{"compound": "Cu9SnRh2", "space_group": "Immm", "method": "LDA", "remark": "doubtful: it includes the strain energy of another functional's geometry", "mixing enthalpy with respect to I4/mmm Cu3Sn and I4/mmm Cu3Rh [meV per atom]": -20.98}